Computed values

With r²SCAN+rVV10, we obtain for Ba₃BiBO₃ [P6₃/mmc, no. 194] a calculated electronic band gap of 1.86 eV.